First-principles data

c-indium oxide, Ag_In center, charge -1, spin 1/2, on the In site with 6 O at a mean 2.19 Å, about C2 symmetry, nucleus: In with 6 O at 2.15 to 2.23 Å, 3.34 Å from the atom with the most spin, mean of 2 alike
functional: HSE06 hybrid DFT
remark: the isotropic part lacks core polarization
principal ¹¹⁵In hyperfine coupling constant of smallest magnitude: -46.6 MHz
principal ¹¹⁵In hyperfine coupling constant of intermediate magnitude: -47.9 MHz
A(¹¹⁵In) principal value (largest in magnitude): -48.8 MHz

non-crystalline In-Zn oxide of metal composition In:Zn = 2:1, In atom (with a share of the trapped electrons; neighbours O at 2.10, 2.15, 2.21 and 2.58 Å; H at 2.30 Å; nearest metal In at 2.87 Å; 1.75 Å from the defect) at an O vacancy holding one H (charge -1; as H on metal; the missing O was bonded to 3 In; nearest metals In at 1.8 Å, In at 2.1 Å, In at 2.7 Å, In at 3.5 Å and In at 3.6 Å)
functional: LAK ΔSCF on r2SCAN geometries
remark: not checked against measurements; a learned potential made the glass; it may ionize in a larger cell; metals trap two of the electrons, and in HSE06 such forms are almost never as stable as charge +1; without the cell's charged background, about 0.2 eV higher per unit of positive charge
In 3d BE shift vs. mean In BE of the defect-free film: -0.62 eV

beta-ZrF4 (-111), ligand transfer F* + B(CH3)3 → CH3* + BF(CH3)2, which hands CH3 to a top Zr atom (originally bonded to 6 F), cell area 1.80 nm²
functional: r2SCAN+rVV10
bond length of the newly formed C–Zr bond in the product state: 2.18 Å

α-In2Se3-type Al2Se3 bilayer with the fourfold sides facing outward, sliding AbBcA BaCcB → AbBcA CbAaC, stacking order: bottom → top, anions: uppercase
functional: rev-vdW-DF2
remark: the same calculation in r2SCAN+rVV10 missed its lab check; sensitive to the choice of valence shells
FK-model width of a shear domain boundary: 4.47 nm

wurtzite AlN in P63mc, K on Al's site, net spin 0 μB at charge +2 and 1 μB at charge +1
functional: DD-r2SCAN
remark: the spin is unsure; may be a broken-symmetry spin state; such values missed their lab check
photon energy of vertical emission on electron capture at charge +2, if radiative: 4.61 eV
E_abs for electron photoemission to the conduction band from q = +1 (vertical): 6.31 eV
vertical emission energy for radiative hole capture at charge state +1: 0.33 eV
vertical excitation energy from the VBM to the defect level, initial charge state +2: 2.04 eV

rutile titanium dioxide in P4_2/mnm, no. 136, Cu_Ti center, N↑ − N↓ equivalent to 5 μB at q = +2 and 4 μB at q = +1, higher-lying local minimum at q = +1
functional: HISS
remark: the same atoms are lower as another defect; depends on the cell's size; such values missed their lab check
1D effective phonon energy ħΩ, charge +2, +2/+1 CCD: 34 meV
Franck–Condon relaxation energy in charge state +1 after a vertical transition from charge state +2: 1.25 eV
Huang–Rhys factor S for relaxation in charge state +1 from the geometry of charge state +2: 30
1D effective phonon energy ħΩ, charge +1, +2/+1 CCD: 36 meV
emission FWHM at 0 K for electron capture in charge state +2: 0.51 eV

bare Mo(110), band of the symmetric stretch of H bonded to Mo and Si (mixed with the antisymmetric stretch of H bonded to Mo and Si; 2 modes per cell) at the reacting site after the step SiH4 → SiH3* + H*, 1.1 nm² cell
functional: DFT (PBEsol)
remark: such values missed their lab check in r2SCAN+rVV10; the product may have lower forms
intensity-weighted centroid of the harmonic frequencies: 1533 cm-1

amorphous In-Ga-Zn oxide (In:Ga:Zn = 3:1:2), In atom (bonded to 6 O; 3.53 Å from the defect) at an O vacancy with one H 2.8 Å away (charge -1; as H on metal; the missing O was bonded to 1 In, 1 Ga and 2 Zn; the metals nearest to the vacant site are Ga at 1.5 Å, In at 1.8 Å, Zn at 2.7 Å, Zn at 2.9 Å and Zn at 3.0 Å)
functional: r2SCAN meta-GGA
remark: such values missed their lab check, which had only other elements; a learned potential made the glass; it may ionize in a larger cell; metals trap two of the electrons, and in HSE06 such forms are almost never as stable as charge +1
¹¹⁵In NMR quadrupolar coupling parameter C_Q: -181 MHz
quadrupolar asymmetry parameter ηQ: 0.67

O vacancy near the interface of amorphous Al2O3 on single-layer MoS2, 2.6 Å into the amorphous Al2O3 from interface 2, total charge +1, reaction: H in the O vacancy → the vacancy + H on a nearby anion
functional: HSE06+D3(BJ)
remark: one path at one site in one model; not checked against measurements
activation energy of the forward reaction: 2.00 eV
reverse energy barrier: 0.68 eV
reaction energy (negative = exothermic): 1.32 eV

selenium vacancy near the interface of amorphous Al2O3 on monolayer WSe2, 1.5 Å into monolayer WSe2 from interface 2, site bonded to 3 W
functional: HSE06+D3(BJ)
remark: one site in one model; this method missed its lab check
Fermi level at the 0/-1 charge-state crossover, relative to the monolayer WSe2 VBM: 1.19 eV
trap depth ε(0/-1) below the monolayer WSe2 CBM: 0.56 eV
0/-1 CTL referenced to the VBM of amorphous Al2O3: 3.38 eV
(0/-1) charge transition level below the CBM of amorphous Al2O3: 2.06 eV

dissociation of adsorbed CH3C(C)CH2 into CH3C(C)CH* and H* on Si-terminated Mo5Si3(110)
functional: harmonic transition-state theory on r2SCAN+rVV10//rev-vdW-DF2
remark: the same calculation in rev-vdW-DF2 missed its lab check on barriers
log10(k1/s⁻¹), forward step, T = 200 °C: 0.8
log10(k1/s⁻¹), forward step, T = 300 °C: 3.1
log10(k1/s⁻¹), forward step, T = 400 °C: 4.7
300 °C reverse rate constant per site at unit coverages, log10(k/s⁻¹): 2.3

beta-gallium oxide in C2/m, no. 12, Co_Ga center, on Ga bonded to 6 O at 2.00 Å on average, magnetization 1 μB per cell at charge +1 and 0 μB per cell at charge 0
functional: DD-r2SCAN
remark: the spin is unsure; a lower electronic state was found; such values missed their lab check
emission FWHM at 0 K for electron capture in charge state +1: 0.51 eV

third transition state in the aqueous cleavage of the Ta-N bond of TaO(OH)2-NHTaO(OH)2 (a cluster model of the oxidised surface of a nitride of Ta) by HO2⁻ (keeping its O-O bond), 3 further explicit waters, etchant at 1 mol/L, a path on which the metal first binds the new group; at this point: H transfer
functional: B3LYP-D4/C-PCM
interatomic distance r(Ta-N) for the bond to the departing group: 2.245 Å
unsigned wavenumber of the imaginary mode: 152 cm-1

4H-silicon carbide, nearest-neighbor Sc_Si–Si_C pair, 4H polytype, charge 0, spin 1/2, on the quasi-cubic site of C and the quasi-cubic site of Si, about C3v symmetry, nucleus: C with 4 Si at 1.86 to 1.89 Å, 3.18 Å from the atom with the most spin, mean of 6 alike
functional: HSE06 hybrid DFT
isotropic ¹³C hyperfine coupling constant: -1.34 MHz
dipolar part of the ¹³C hyperfine interaction, (A∥ − A_iso)/2: -0.19 MHz
atomic spin population (Voronoi partitioning): -0.001 electrons

wurtzite gallium nitride in P6_3mc, no. 186, nearest-neighbor Ca_Ga–Fe_Ga pair, charge +1, spin 5/2, about Cs symmetry, nucleus: Ga with 4 N at 1.93 to 1.96 Å, 3.21 Å from the atom with the most spin, mean of 2 alike
functional: DD-PBE0 on HSE06 geometries
remark: the ground state is unsure
nuclear quadrupole coupling constant (NQCC) of gallium-69: 8.15 MHz
atomic spin population (Voronoi partitioning): 0.013 electrons

Al(CH3)2Cl adsorbed on Al/Ir-terminated IrAl(110) precovered with 9.8 F per nm², 1.02 nm² cell
functional: rev-vdW-DF2
remark: the surface itself rearranges; the layer rearranges into a higher form than its reference, and a lower one may exist; an adsorbed state may be short-lived; it may split as it lands; the layer has a lower arrangement that the search missed; the search may have missed a lower arrangement of the layer; may include a further rebuilding of the surface
Bader charge on the adsorbate (net): 0.83 e
change in surface work function after adsorption: -0.51 eV
highest-frequency harmonic mode of the adsorbate: 3030 cm-1